rev-vdW-DF2//r2SCAN+rVV10 predicts that TiCl4 adsorbed on GaAs(110), with one OH on each top Ga and one H on each top As (coverage 0.74 per nm², reacted: split into TiOCl3 (with O from the surface, unbound) and Cl (on Ga), 1 Ti-Cl bond opened) (remark: not checked against measurements; the surface is metastable, as it has a lower form; other products may be lower) has a reactive adsorption energy relative to the gas-phase molecule (negative = exothermic) of -1.69 eV.
r2SCAN+rVV10 predicts that O$_{2}$ on Ru(0001) precovered with 0.25 ML O in hcp sites, (2×2) cell (coverage 0.99 per nm², reacted: split into 2 × O (on Ru), 1 O-O bond opened) (remark: not checked against measurements; other products may be lower) has a reactive adsorption energy relative to the gas-phase molecule (negative = exothermic) of -4.91 eV.
RPBE-D3//r2SCAN+rVV10 predicts that InMe3 adsorbed on bare wurtzite ZnO(10-10) (coverage 0.75 per nm², reacted: split into InC2H6 (on O) and CH3 (on Zn), 1 In-C bond opened) (remark: not checked against measurements; other products may be lower) has a reactive adsorption energy relative to the gas-phase molecule (negative = exothermic) of -2.06 eV.
r2SCAN+rVV10 gives W(CO)$_{6}$ on a-Si$_{3}$N$_{4}$ with 4.3 NH$_{2}$ and 4.3 NH per nm² (coverage 0.86 per nm², reacted: 1 of its C on 1 N, 1 of its O on 1 Si, inserted into a surface bond, and in the surface 1 Si-N bond opened) (remark: not checked against measurements; one small patch, and a learned potential made the glass; the surface is metastable, as it has a lower form; other products may be lower) a reactive adsorption energy relative to the gas-phase molecule (negative = exothermic) of -1.20 eV.
r2SCAN+rVV10 gives F$_{2}$ adsorbed on the hydroxylated monoclinic HfO$_{2}$ (-111) surface (2.3 terminal OH/nm² and 2.3 bridging OH/nm²) (coverage 0.76 per nm², reacted: split into 2 × F (on Hf), 1 F-F bond opened) (remark: not checked against measurements; other products may be lower) a reactive adsorption energy relative to the gas-phase molecule (negative = exothermic) of -4.74 eV.
r2SCAN+rVV10 predicts that NF$_{3}$/Si(100)-p(2×2), clean surface with buckled dimers (coverage 0.85 per nm², reacted: split into N (on Si) and 3 × F (on Si), 3 F-N bonds opened) (remark: this method missed its lab check; other products may be lower) has a reactive adsorption energy relative to the gas-phase molecule (negative = exothermic) of -13.41 eV.
rev-vdW-DF2//r2SCAN+rVV10 gives SiCl$_{4}$ adsorbate on hydroxylated α-phase Al$_{2}$O$_{3}$(1-102) with surface densities of 4.1 nm⁻² terminal OH and 4.1 nm⁻² bridging OH (coverage 0.82 per nm², reacted: split into SiCl3 (on O) and Cl (on Al), 1 Si-Cl bond opened) (remark: not checked against measurements; other products may be lower) a reactive adsorption energy relative to the gas-phase molecule (negative = exothermic) of -1.54 eV.
RPBE-D3//r2SCAN+rVV10 gives InCl$_{3}$/Ge(100)-p(2×2), clean surface with buckled dimers (coverage 0.78 per nm², reacted: split into In (unbound) and 3 × Cl (on Ge), 3 In-Cl bonds opened) (remark: the same calculation in r2SCAN+rVV10 missed its lab check; counts from the monomer, though the vapour can be largely dimers; other products may be lower) a reactive adsorption energy relative to the gas-phase molecule (negative = exothermic) of -2.83 eV.
HSE06-D3//r2SCAN+rVV10 predicts that H$_{2}$S adsorption on AlN(10-10) bearing Al–NH$_{2}$ and N–H terminations, one per top atom (coverage 1.08 per nm², reacted: split into SH (unbound) and H (on N), 1 S-H bond opened) (remark: not checked against measurements; other products may be lower) has a reactive adsorption energy relative to the gas-phase molecule (negative = exothermic) of -0.75 eV.
rev-vdW-DF2 gives EtI adsorbed on bare W(110) (coverage 0.88 per nm², reacted: split into C2H5 (on W) and I (on W), 1 I-C bond opened) (remark: the same calculation in r2SCAN+rVV10 missed its lab check; other products may be lower) a reactive adsorption energy relative to the gas-phase molecule (negative = exothermic) of -3.23 eV.
RPBE-D3//r2SCAN+rVV10 predicts that TiCl$_{4}$ adsorbate on the clean (110) face of rutile-structured GeO$_{2}$ (coverage 0.93 per nm², reacted: split into TiCl3 (on Ge and O) and Cl (on Ge), 1 Ti-Cl bond opened) (remark: not checked against measurements; depends on the slab's thickness; other products may be lower) has a reactive adsorption energy relative to the gas-phase molecule (negative = exothermic) of -1.36 eV.
rev-vdW-DF2 predicts that B$_{2}$H$_{6}$(ads) on clean Co(0001) (coverage 1.19 per nm², reacted: split into B2H5 (on Co) and H (on Co), 2 B-H bonds opened) (remark: the same calculation in r2SCAN+rVV10 missed its lab check) has a reactive adsorption energy relative to the gas-phase molecule (negative = exothermic) of -2.34 eV.